compound  space group  functional  result
MgSbSr  I4/mmm  PBEsol  cell volume per atom 29 Å³/atom
N2RbV  Fd-3m  RPA@r2SCAN  formation energy per atom -0.7 eV per atom